Simulation summary

Crystal & Space group & Case & Method & Remark & Result \\
\hline
Ru(0001) (clean) & - & band of the in-plane vibration of H bonded to three Ru (the higher in wavenumber of 2 such; one mode per cell) at the reacting site after the step OMe* → H2C=O* + H* (earlier: OMe is adsorbed alone), slab model with a cell area of 1.0 nm² & GGA-PBEsol & not checked against measurements; the product may have lower forms & infrared intensity (per cell, field normal to the surface) 0.2 km/mol \\
theta-alumina & C2/m & Si-Hf pair ($\mathrm{Si_{Al}}$–$\mathrm{Hf_{Al}}$), charge +1, spin 1/2, on the Al site with 4 O at a mean 1.77 Å and the Al site with 6 O at a mean 1.93 Å, about Cs symmetry, nucleus: Al with 4 O at 1.76 to 1.79 Å, 2.99 Å from the atom with the most spin, mean of 2 alike & r2SCAN on HSE06 geometries & this charge is never the stable one; the isotropic part lacks core polarization & isotropic ²⁷Al hyperfine coupling a 14.5 MHz; axial ²⁷Al hyperfine coupling b (A∥ = a + 2b) 5.56 MHz \\
anatase titanium dioxide & - & Pb atom occupying a Ti lattice site ($\mathrm{Pb_{Ti}}$) & r²SCAN & - & distance from the Pb atom to its nearest neighbour, O (charge 0) 2.06 Å; displacement of the Pb atom from the lattice site (charge 0) 0.00 Å \\
•Si≡C3 defect near the interface of SiO$_2$ on polar-face 4H-SiC in model 3 & - & 0.6 Å into the 4H-SiC from interface 1, the Si face, (0001), of 4H-SiC against SiO2, total charge 0, reaction: Si• + H2O → Si-OH + H & HSE & one path at one site in one model; the released atom ends up bonded, not free; not checked against measurements & reaction energy (final less initial state) -2.29 eV \\